DFT results

Compound  Symmetry  Functional  Heat of formation [eV/atom]
Hf24AlGe15  Imm2  r²SCAN  -0.73
Zn17W18TcN36  Cm  r²SCAN  -0.38
TiVAl2  P4/mmm  r²SCAN  -0.37
TiCoPt  Cmcm  r²SCAN  -0.61
Mg2ZnBN3  P63/mmc  r²SCAN  -0.86
Rb2Pb2Se3  I213  r2SCAN+rVV10  -0.89
ordered Mg0.5Cd0.5Se  P-4m2  r²SCAN  -1.11
Cu3VO6  Cmc21  r²SCAN  -1.29
Y2Zr3Ge4  P21/c  r2SCAN+rVV10  -1.01
ZrFe4Si2  Pnnm  r²SCAN  -0.41
Sr24W7TeO48  P-1  r2SCANh  -2.93
TbWO4Br  P-1  r²SCAN  -2.75